First-principles data

## reaction Ti(N(CH3)2)* → Ti* + N(CH3)2* on Si-terminated C49-TiSi2(021) (axes a < c < b)
harmonic transition-state theory on RPBE//rev-vdW-DF2 results
log10 of the forward rate constant in s⁻¹ at 200 °C: -6.7
log10 of the forward rate constant in s⁻¹ at 300 °C: -3.6
log10 of the forward rate constant in s⁻¹ at 400 °C: -1.3
lg(k_rev/s⁻¹) at 300 °C, site-normalised, unit coverages: 4.7

## electron-induced heterolytic cleavage of gas-phase BiF into the Bi cation and the F anion
B2GP-PLYP-D3(BJ)//ωB97X-D3(BJ) results
remark: not checked against measurements; an atom's spin-orbit lowering may be too small
thermochemical threshold at 0 K: 7.79 eV

## the reaction SiH2OC(CF3)(CHC(CF3)(O))* → SiHOC(CF3)(CHC(CF3)(O))* + H* on Ir(111)
rev-vdW-DF2 results
remark: not checked against measurements; a pose with a barely broken bond is lower
reaction energy relative to isolated adsorbed species, without coadsorbate interactions: -1.02 eV

## α-germanium telluride (space group R3m), C interstitial (C_i)
DD-RSH-CAM + a hydrogenic model with r²SCAN's band mass results
remark: a lower state may be missing; spin-orbit coupling matters here, and is left out; this method missed its lab check
acceptor ionization energy (0/-): 0.00 eV
trap depth Ec − Et (0/-): 0.55 eV
trap level Et − Ev (-/2-): 0.00 eV
trap depth Ec − Et (-/2-): 0.55 eV